PBE0-D3(BJ)/SMD//B3LYP-D4 gives Si–C bond cleavage in the SiC or SiCO cluster model Si(CH$_2$SiH$_3$)$_2$(OH)-CH$_2$SiH$_3$ by HF$_2$⁻ in aqueous solution (microsolvated by 3 extra waters, 1 mol/L etchant, associative route) (remark: this method missed its lab check; the change with temperature is unreliable) a log₁₀(k$_{TST}$/s⁻¹) per bond (80 °C, [etchant] = 1 M) of -11.8.

harmonic transition-state theory on rev-vdW-DF2 predicts that the reaction Rh(EtCp)(chd)* → Rh(chd)* + (EtCp)* on Rh(111) (chd: 1,3-cyclohexadiene) (remark: this method missed its lab check on barriers; the path may rise further; only an estimate, as no saddle converged) has a log₁₀ of the forward rate constant k$_f$ (s⁻¹) at 200 °C of 9.2, a log₁₀ of the forward rate constant k$_f$ (s⁻¹) at 300 °C of 9.7, a log₁₀ of the forward rate constant k$_f$ (s⁻¹) at 400 °C of 10.1, a lg(k$_{rev}$/s⁻¹) at 300 °C, site-normalised, unit coverages of -8.3 and a log10 γ at 300 °C, γ = reaction probability per gas-surface collision of 0.0.

RPA@PBEsol//r2SCAN+rVV10 predicts that InMe3 adsorbed on Si(111), with one H on each top Si atom (coverage 0.87 per nm², intact) (remark: not checked against measurements) has an adsorption energy, defined as E(adsorbate/surface) − E(surface) − E(free adsorbate) of -0.31 eV.

r2SCAN+rVV10 gives polar orthorhombic (Pca21) ZrO2 with Gd on 6.25% of the cation sites, Ti on 3.12% of the cation sites and compensating vacancies on 1.56% of the O sites (stress-free, one quasi-random Zr29Gd2TiO63 cell, single domain, axis 1 the long one and 3 along the polarization as counted from fluorite) (remark: not checked against measurements; uncertain, as one strain is very soft) a piezoelectric tensor component d$_{33}$ of -2.1 pm/V, a piezoelectric tensor component d$_{31}$ of -2.6 pm/V, a piezoelectric tensor component d$_{32}$ of -3.1 pm/V, a piezoelectric tensor component d$_{15}$ of -2.6 pm/V and a piezoelectric tensor component d$_{24}$ of 10.2 pm/V.

r2SCAN+rVV10 gives the reaction N-H* + SiCl4 → N-SiCl3* + HCl (first ligand exchange) on β-Si3N4(0001) with 6.0 NH2 and 6.0 NH per nm² (1.50 nm² cell) (remark: this method missed its lab check on barriers; a lower path may exist) a forward reaction barrier from the adsorbed state of 0.19 eV, a TS energy vs. separated reactants of -0.24 eV, a reverse barrier height with respect to an intermediate of 0.10 eV and an overall energy barrier including desorption (largest rise from any state to a later one) of 0.19 eV.

harmonic free energies on r2SCAN+rVV10//rev-vdW-DF2 predicts that CO adsorbed on Pt(111) (lateral cell area: 1.29 nm²) (remark: rough, and ignores reactions) has an equilibrium areal density of the adsorbate at 200 °C and a CO pressure of 10 Pa of 9.3 per nm², an equilibrium areal density of the adsorbate at 300 °C and a CO pressure of 10 Pa of 9.3 per nm² and an equilibrium areal density of the adsorbate at 400 °C and a CO pressure of 10 Pa of 7.0 per nm².

r2SCAN+rVV10 predicts that individual Hf atom on free-standing graphene with a pore-6 defect (six atoms of one ring removed), its 6 edge atoms each decorated with a single H (remark: not checked against measurements; a trap on the path costs more to leave) has a barrier to cross the sheet from its landing position of 0.71 eV.

vdW-DF2 predicts that N* on clean Ti(0001) (at an adsorbate coverage of 0.84 per square nanometre) has a shortest interfacial N-Ti bond, adsorbate N to substrate Ti of 1.93 Å.